formula	system	method	remark	result
Mn substituting for Mo at the coincidence interface of tetragonal MoSi2(110) with Ti(0001)	Mo-site substitution 3.4 Å from the interfacial plane, one impurity atom per 0.71 nm², supercell of 4:9 surface unit cells, 0.1° in-plane rotation, 2.8% and 2.5% strain applied to Ti	r²SCAN	not checked against measurements; an idealized interface, with no sites tried inside the Ti	segregation energy from a substitutional site in bulk MoSi2 (negative if bound) -0.22 eV
sulfur on Si sites in the tetragonal MoSi2(110) / N-terminated TiN(111) coincidence interface	substitution at the most open Si site, coverage one solute per 0.71 nm², 4 and 9 surface cells matched, relative rotation 0.1°, TiN strained 0.9% and 0.6%	r²SCAN	not checked against measurements; an idealized interface, with no sites tried inside the TiN	segregation energy from a substitutional site in bulk MoSi2 (negative if bound) -1.62 eV
substitutional Cu on a Mo site at the tetragonal MoSi2(110)/bilayer-graphene coincidence interface	1 solute atom/0.71 nm², supercell matching 4:13 surface cells, rotation θ = 13.9°, ε(graphene) = 2.1%, 1.8%	r2SCAN+rVV10	not checked against measurements; an idealized interface, with no sites tried inside the graphene	segregation energy from a substitutional site in bulk MoSi2 (negative if bound) (most stable site) -2.91 eV
tetragonal MoSi2(110)/β-Si3N4(0001) coincidence interface with Ti substituting for Mo	solute in place of Mo, 1.1 Å away from the interface plane, areal density one solute per 0.53 nm², 3:1 cell matching, rotation angle 29.9°, Si3N4 in-plane strains of 3.1% and 2.8%	r²SCAN	not checked against measurements; an idealized interface, with no sites tried inside the Si3N4	segregation energy from a substitutional site in bulk MoSi2 (negative if bound) 0.01 eV
Al in place of Si at the coincidence heterointerface of tetragonal MoSi2(110) and O-terminated trigonal α-quartz SiO2(0001)	solute coverage 1 atom per 1.59 nm², 9:7 coincidence cell, 19° rotation, SiO2 strained 4.4% and 4%	PBEsol	not checked against measurements; an idealized interface, with no sites tried inside the SiO2; the partner has distorted	segregation energy from a substitutional site in bulk MoSi2 (negative if bound) (most stable site) -0.90 eV
Cl substituting for Si at the tetragonal MoSi2(110)/N-terminated WC-type TaN(0001) coincidence interface	solute in place of Si, 1.2 Å away from the interface plane, areal density one solute per 0.71 nm², 4:9 cell matching, rotation angle 0.1°, TaN in-plane strains of 2.8% and 2.5%	r²SCAN	not checked against measurements; an idealized interface, with no sites tried inside the TaN; the solute relaxes over 1 Å off that site	segregation energy from a substitutional site in bulk MoSi2 (negative if bound) -2.11 eV